crystal, symmetry, case, theory, remark, result
Pd12InSn2, I4/m, on the lattice of Ag12InSn2, DFT-r2SCAN, -, electronic density of states near the Fermi level (within about 0.4 eV) 0.691 states/eV per atom
Zr8Pt4Zn3Hg, Immm, -, MVS, -, electronic density of states near the Fermi level (within about 0.4 eV) 0.927 states/eV per atom
Pd7Ni, Fm-3m, spins ferromagnetic, mBEEF, -, electronic density of states near the Fermi level (within about 0.4 eV) 1.173 states/eV per atom; spin polarisation near the Fermi level -48.88 %; maximum local spin moment 1.135 μB
Sc8C4S2TeSe, Imm2, -, AM05, -, electronic density of states near the Fermi level (within about 0.4 eV) 0.176 states/eV per atom
Cu2ZnSnS4, Ama2, "ε = +2.4% along [100], all other strain components zero", DFT-PBEsol, -, "electronic density of states near the Fermi level (within about 0.4 eV) 0.315 states/eV per atom; strain-induced change in total energy 3.405 meV/atom; σ (uniaxial, tension positive) 2.351 GPa"
Ni3AgIn4, P4/mmm, P4/mmm order with 33% unlike pairs, DFT-r2SCAN, -, electronic density of states near the Fermi level (within about 0.4 eV) 0.403 states/eV per atom; total-energy difference E − E(ordered Im-3m) -31.09 meV/atom
La4Pd3Rh, P-1, -, DFT-PBEsol, -, electronic density of states near the Fermi level (within about 0.4 eV) 0.693 states/eV per atom
WPo3Se8, R-3m, -, DFT-HSE06, "doubtful: the average over energy may be far from the value at the Fermi level itself, and can even change the other way", electronic density of states near the Fermi level (within about 0.4 eV) 0.235 states/eV per atom